Computed values

At the DFT (LDA) level, As1 Ba1 Cu1 (#187) shows a shear modulus (Hill average) of 38.85 GPa, a Young's modulus (Hill average) of 97.16 GPa, an elastic constant C11 of 129.9 GPa, an elastic constant C12 of 44.67 GPa, an elastic constant C13 of 33.82 GPa and an elastic constant C33 of 104.8 GPa. According to DFT-PBEsol, glaserite-type K3NaMo2O8 (#164) (remark: doubtful: two programs disagree under PBEsol) has a shear modulus (Hill average) of 6.96 GPa, a Young's modulus (Hill average) of 19.29 GPa, a Poisson's ratio (Hill average) of 0.386, a longitudinal speed of sound in a polycrystal of 3.417 km/s, a transverse speed of sound in a polycrystal of 1.472 km/s and an elastic Debye temperature of 192.6 K. At the MACE-MPA-0 (machine-learned potential) level, Al2 Ni4 Sc1 Ti1 (#123) shows a shear modulus (Hill average) of 53.41 GPa, a Young's modulus (Hill average) of 142.1 GPa, an elastic constant C11 of 234.5 GPa, an elastic constant C12 of 70.73 GPa, an elastic constant C13 of 118.9 GPa and an elastic constant C33 of 171.1 GPa. At the PET-OMAD-S (machine-learned potential) level, Y6AsPSe4 (C2/m) shows a shear modulus (Hill average) of 39.35 GPa, a Young's modulus (Hill average) of 102.9 GPa, a highest zone-centre vibration of the computed cell of 301.9 cm⁻¹, an energy of mixing from Y3PSe2 and Y3AsSe2 in the P-3m1 structure of 0.387 meV/atom, a Poisson's ratio (Hill average) of 0.308 and a longitudinal speed of sound in a polycrystal of 4.956 km/s.